compound & space group & theory & result \\
\hline
Li$_{8}$PbSn$_{2}$ & R$\bar{3}$m, no. 166 & r2SCAN meta-GGA & mean Bader basin volume (Li) 4.0 Å³; mean Bader basin volume (Pb) 62.3 Å³; mean Bader basin volume (Sn) 52.9 Å³ \\
Cs$_{2}$PoI$_{4}$ & I4/mmm, no. 139 & r2SCAN+rVV10 & mean Bader basin volume (Cs) 39.8 Å³; mean Bader basin volume (Po) 42.0 Å³; mean Bader basin volume (I) 53.2 Å³ \\
SrCd(SeO3)2 & P21/c & r2SCAN meta-GGA & mean Bader basin volume (Sr) 17.1 Å³; mean Bader basin volume (Cd) 15.9 Å³; mean Bader basin volume (Se) 17.1 Å³; mean Bader basin volume (O) 16.0 Å³ \\
Sr$_{2}$Ag$_{4}$ZnSn$_{3}$ & P$\bar{4}$m2, no. 115 & r2SCAN meta-GGA & mean Bader basin volume (Sr) 20.7 Å³; mean Bader basin volume (Ag) 24.7 Å³; mean Bader basin volume (Zn) 19.8 Å³; mean Bader basin volume (Sn) 28.4 Å³ \\
RbInCr$_{2}$O$_{8}$ & C2/m, no. 12 & r2SCAN meta-GGA & mean Bader basin volume (Rb) 26.9 Å³; mean Bader basin volume (In) 11.4 Å³; mean Bader basin volume (Cr) 7.3 Å³; mean Bader basin volume (O) 17.5 Å³ \\
CaNi$_{4}$Si$_{2}$ & I4/mcm, no. 140 & r2SCAN meta-GGA & mean Bader basin volume (Ca) 12.6 Å³; mean Bader basin volume (Ni) 12.7 Å³; mean Bader basin volume (Si) 14.9 Å³ \\
Nb2PdSe5 & C2/m & r2SCAN meta-GGA & mean Bader basin volume (Pd) 18.5 Å³; mean Bader basin volume (Nb) 13.6 Å³; mean Bader basin volume (Se) 25.7 Å³ \\
SrY$_{2}$Pd$_{3}$ & P4/mmm, no. 123 & r2SCAN meta-GGA & mean Bader basin volume (Sr) 19.8 Å³; mean Bader basin volume (Y) 15.4 Å³; mean Bader basin volume (Pd) 28.8 Å³ \\
Nd$_{3}$GaO$_{6}$ & Cmc2$_{1}$, no. 36 & r2SCAN meta-GGA & mean Bader basin volume (Nd) 16.7 Å³; mean Bader basin volume (Ga) 9.5 Å³; mean Bader basin volume (O) 15.0 Å³ \\
AuCu3-type PuPd$_{3}$ & Pm$\bar{3}$m, no. 221 & r2SCAN meta-GGA & mean Bader basin volume (Pu) 17.9 Å³; mean Bader basin volume (Pd) 17.6 Å³ \\
manganous fluoride (MnF$_{2}$) & Pbcn, no. 60 & r2SCAN+U & mean Bader basin volume (Mn) 10.1 Å³; mean Bader basin volume (F) 14.3 Å³ \\
YCr$_{4}$Cm$_{3}$O$_{12}$ & Pm, no. 6 & r2SCAN+U & mean Bader basin volume (Y) 12.2 Å³; mean Bader basin volume (Cr) 7.4 Å³; mean Bader basin volume (Cm) 16.0 Å³; mean Bader basin volume (O) 11.4 Å³ \\
Rh$_{4}$Zn$_{3}$Ga & I4/mmm, no. 139 & r2SCAN meta-GGA & mean Bader basin volume (Rh) 16.1 Å³; mean Bader basin volume (Zn) 10.4 Å³; mean Bader basin volume (Ga) 10.8 Å³ \\
Ta$_{4}$NbIr$_{5}$ & P4/mmm, no. 123 & r2SCAN meta-GGA & mean Bader basin volume (Ta) 12.7 Å³; mean Bader basin volume (Nb) 12.9 Å³; mean Bader basin volume (Ir) 18.9 Å³ \\
CdSnSbP & Cc & r2SCAN+rVV10 & mean Bader basin volume (Cd) 23.9 Å³; mean Bader basin volume (Sn) 26.3 Å³; mean Bader basin volume (Sb) 38.4 Å³; mean Bader basin volume (P) 29.1 Å³ \\
Y$_{2}$Fe$_{17}$C$_{2}$ & C2/m, no. 12 & r2SCAN meta-GGA & mean Bader basin volume (Y) 14.3 Å³; mean Bader basin volume (Fe) 12.9 Å³; mean Bader basin volume (C) 10.7 Å³ \\
TaNbAl$_{2}$ & P4/mmm, no. 123 & r2SCAN meta-GGA & mean Bader basin volume (Ta) 20.5 Å³; mean Bader basin volume (Nb) 17.8 Å³; mean Bader basin volume (Al) 14.1 Å³ \\
Rh$_{2}$GaAl & Pmma, no. 51 & r2SCAN meta-GGA & mean Bader basin volume (Rh) 18.8 Å³; mean Bader basin volume (Ga) 10.8 Å³; mean Bader basin volume (Al) 5.0 Å³ \\
Zn$_{3}$MnS$_{4}$ & P$\bar{4}$3m, no. 215 & r2SCAN meta-GGA & mean Bader basin volume (Zn) 13.2 Å³; mean Bader basin volume (Mn) 13.9 Å³; mean Bader basin volume (S) 26.9 Å³ \\
C$_{14}$H$_{16}$N$_{2}$NiO$_{6}$ & P2$_{1}$/c, no. 14 & r2SCAN+rVV10 & mean Bader basin volume (N) 12.3 Å³; mean Bader basin volume (H) 4.8 Å³; mean Bader basin volume (Ni) 8.8 Å³; mean Bader basin volume (C) 8.8 Å³; mean Bader basin volume (O) 16.0 Å³ \\
TiCuSiP & P4/nmm, no. 129 & r2SCAN meta-GGA & mean Bader basin volume (Ti) 9.7 Å³; mean Bader basin volume (Cu) 10.8 Å³; mean Bader basin volume (Si) 16.1 Å³; mean Bader basin volume (P) 17.8 Å³ \\
RbCd$_{3}$Br$_{7}$ & C2/m, no. 12 & r2SCAN+rVV10 & mean Bader basin volume (Rb) 29.1 Å³; mean Bader basin volume (Cd) 18.3 Å³; mean Bader basin volume (Br) 35.2 Å³ \\
Zr$_{6}$Ir$_{2}$N & P2$_{1}$/c, no. 14 & r2SCAN meta-GGA & mean Bader basin volume (Zr) 16.9 Å³; mean Bader basin volume (Ir) 30.4 Å³; mean Bader basin volume (N) 12.7 Å³ \\
LaPO & Cmcm, no. 63 & r2SCAN meta-GGA & mean Bader basin volume (La) 19.3 Å³; mean Bader basin volume (P) 24.6 Å³; mean Bader basin volume (O) 13.1 Å³ \\